First-principles data

* WFePt2 (I4/mmm), (100) surface, 7.5 Å film: EAM (force field) surface energy 2.5 J/m2
* tetragonal Pt12CoNi2 (I4/m): SevenNet-l3i5 (machine-learned potential) energy of formation -0.1 eV/atom
* NdTlS2 (R-3m): TM largest spin moment on one atom 2.826 μB
* orthorhombic YAgS2 (P2_12_12_1): DFT-PBEsol bulk modulus 71 GPa
* tetragonal RuNi4Al5 (P4/mmm), substitutional cadmium impurity at the aluminum site (Cd_Al) (site 3 of 3), 1 in 20: DFT-r2SCAN lattice constant a 2.934 Å, lattice constant c 14.22 Å, mean distance from the doped site to its 14 nearest neighbours 2.734 Å, change in volume per atom 1.243 %
* monoclinic Ba2Cu2BiS5 (C2/m), (010)-oriented surface, 8.1 Å film: r2SCAN+D3(BJ)-ATM work function 4.6 eV
* tetragonal DyAgSb2 (P4/nmm): HISS density of states within about 0.2 eV of the Fermi level 0.239 states/eV per atom, spin polarisation near the Fermi level 4.62 %, largest spin moment on one atom 5.042 μB
* double perovskite Ca2CrSbO6, (010)-oriented surface, 11.0 Å film: DFT-r2SCAN theoretical band gap 0.2 eV
* Au5Cu (P-62m), Zn substituting for Au (next to 9 Au and 3 Cu), 1 in 30: DFT-PBEsol (remark: doubtful) substitution energy -0.6 eV
* AgSn4Sb5 (I4/mmm): DFT-PBEsol volume 27 Å³/atom
* tetragonal Tm2Au2In (P4/mbm): SCAN+rVV10 density of states within about 0.2 eV of the Fermi level 1.425 states/eV per atom, spin polarisation near the Fermi level -58.84 %, largest spin moment on one atom 1.626 μB
* tetragonal ScAgSe2 (P-42_1m), neutral scandium vacancy (V_Sc), 32-atom cell, from the pure elements: BEEF-vdW defect formation energy 5.4 eV
* La2RuRhGe4 (Pm): DFT-PBEsol volume 20 Å³/atom
* CrPdP (P-62m), (10-10) surface, 16.4 Å film: DFT-HSE06 theoretical band gap 0.0 eV
* tetragonal PdCuIn4 (P4/mmm): DFT-HSE06 elastic constant C11 113.5 GPa, elastic constant C12 46.77 GPa, elastic constant C13 50.33 GPa, elastic constant C33 125.6 GPa, elastic constant C44 33.06 GPa
* monoclinic ordered Ga0.5Al0.5Cl2 (P2_1/c), (001)-oriented surface, 14.1 Å film: DFT-HSE06 (remark: doubtful: it includes the strain energy of another functional's geometry) surface energy 0.0 J/m2
* orthorhombic gadolinium(III) telluride (Pnma), (001)-oriented surface, 11.6 Å film: HISS largest spin moment on one atom 7.082 μB
* orthorhombic TaPd2 (Immm), substitutional platinum impurity at the palladium site (Pt_Pd), 1 in 18: DFT-r2SCAN density of states within about 0.4 eV of the Fermi level 0.555 states/eV per atom
* cubic MgHfFe4 (F-43m): DFT-PBEsol density of states within about 0.4 eV of the Fermi level 0.854 states/eV per atom, spin polarisation near the Fermi level 1.62 %, largest spin moment on one atom 1.555 μB
* trigonal UCu2As2 (P-3m1), substitutional silver impurity at the copper site (Ag_Cu), 1 in 12: SevenNet-0 (machine-learned potential) substitution energy 0.4 eV
* orthorhombic InBiO4 (Cmmm), substitutional nitrogen impurity at the oxygen site (N_O) (next to 2 Bi and 1 In), 1 in 16: DFT (LDA) (remark: doubtful: it includes the strain energy of another functional's geometry) substitution energy 4.1 eV
* monoclinic CaInO2Cl (C2/m): DFT-HSE06 theoretical widest gap near the Fermi level 4.366 eV, theoretical gap between filled and empty levels 4.366 eV
* orthorhombic BeMgGe2N4 (Ama2): DFT-PBEsol hole mass (harmonic mean over directions) 0.915 m_e
* tetragonal BaSr3Sb2O (I4mm), substitutional chlorine impurity at the oxygen site (Cl_O), 1 in 5: DFT-HSE06 substitution energy 2.8 eV
* W3VS7Te (P1), Ta substituting for W (next to 6 S), 1 in 6: r2SCAN+D3(BJ) lattice constant a 3.237 Å, lattice constant b 5.582 Å, lattice constant c 12.90 Å, mean distance from the doped site to its 6 nearest neighbours 2.436 Å, change in volume per atom 1.042 %
* monoclinic LaAg6Al6 (C2/m), neutral boron interstitial (B_i), 26-atom cell, from the pure elements: rev-vdW-DF2 (remark: doubtful: it includes the strain energy of another functional's geometry) defect formation energy 1.7 eV
* monoclinic Bi2InO4F (C2/m), (010)-oriented surface, 3.4 Å film: vdW-DF-cx ionization energy 6.3 eV
* monoclinic AuAlS2 (P2/c), (010)-oriented surface, 7.1 Å film: DFT-PBEsol ionization energy 5.3 eV
* triclinic ordered Mg0.5Cd0.25Hg0.25Te0.75Se0.25 (P1): PET-OMAD-S (machine-learned potential) shear modulus (Hill average) 10.69 GPa, Young's modulus (Hill average) 29.34 GPa, highest zone-centre vibration of the computed cell 270.5 cm⁻¹, energy of mixing from Mg2CdHgTe4 and Mg2CdHgSe4 in the I-4 structure 5.799 meV/atom, Poisson's ratio (Hill average) 0.372, longitudinal speed of sound in a polycrystal 3.143 km/s
* hexagonal Ti4InGeN2 (P-6m2), substitutional carbon impurity at the nitrogen site (C_N), 1 in 8: DFT-r2SCAN lattice constant a 3.059 Å, lattice constant c 13.43 Å, mean distance from the doped site to its 6 nearest neighbours 2.105 Å, change in volume per atom 0.527 %
* Ti4NiZn (P4/mmm): DFT-PBEsol bulk modulus 136 GPa
* K5HBr4 (I4/mmm), Cs substituting for K (next to 6 Br), 1 in 15: DFT-HSE06 (remark: doubtful: it includes the strain energy of another functional's geometry) substitution energy 0.2 eV